Within DFT (PBEsol), a neutral selenium-site vacancy (site 3 of 3) in Hf2Se3Te in P2/m, No. 10 (24-atom host supercell, chemical potentials taken from the elemental phases) (remark: doubtful: it includes the strain energy of another functional's geometry) is found to have an E_f of 3.79 eV.
Within DFT (PBEsol), a neutral Co-on-Ta antisite in TaCo7 in Fm-3m (32-atom cell, Ta-rich) is found to have an E_f of 0.59 eV.